Calculated properties

SevenNet-l3i5 (machine-learned potential) gives Au₂GaAlO₄ in P3̄m1, No. 164 a compression modulus of 168 GPa.
Measurements on Si (Fd-3m) find a bulk modulus of 99 GPa (diamond). GGA-PBE predicts that diamond cubic silicon in Fd3̄m, No. 227 has a compression modulus of 89 GPa.
PET-OMAD-S (machine-learned potential) gives Ga4PAsSb2 in R3m a compression modulus of 57 GPa.
GGA-PBE gives pyrochlore AgTaO3 in Fd-3m a compression modulus of 127 GPa.
PET-OMAD-S (machine-learned potential) gives In₂Al₂Sb₃As in R3m, No. 160 a compression modulus of 48 GPa.
Stillinger-Weber (force field) gives CdHgS₂ in Pmn2₁, No. 31 a compression modulus of 65 GPa.
EAM (force field) gives CoCuAl in P3m1 (remark: doubtful: it relaxed to a cell whose proportions differ from the given one's by over 8%) a compression modulus of 83 GPa.
GGA-PBEsol predicts that BaPbSn₂O₆ in P4/mmm, No. 123 has a compression modulus of 156 GPa.
rigid-ion Morse (force field) gives Mg4ZrSiO8 in C2/m a compression modulus of 145 GPa.
PET-OMat-S (machine-learned potential) gives Fe₃CoPd₃ in Cm, No. 8 a compression modulus of 139 GPa.
GFN1-xTB (tight binding) predicts that Pb₄SSe₂Te in Pmm2, No. 25 has a compression modulus of 56 GPa.
GGA-PBEsol gives Sn₂CSi₅ in P4̄2m, No. 111 a compression modulus of 85 GPa.
GGA-PBEsol predicts that silver zinc tin sulfide in I4̄, No. 82 has a compression modulus of 66 GPa.
PET-OMat-S (machine-learned potential) predicts that In₂AlSb₃ in Imm2, No. 44 has a compression modulus of 40 GPa.
PET-OMat-S (machine-learned potential) predicts that Sn₂GeC in I2₁2₁2₁, No. 24 has a compression modulus of 70 GPa.
SevenNet-0+D3(BJ) (machine-learned potential) gives barium disilicate in C2/m, No. 12 a compression modulus of 136 GPa.